1. CsHS2O7(0 0 1) surface (P-1, triclinic), film thickness 8.6 Å: HSE06 hybrid DFT computed band gap 6.95 eV
2. SrCa2Au (Pnma): TM computed band gap 0.00 eV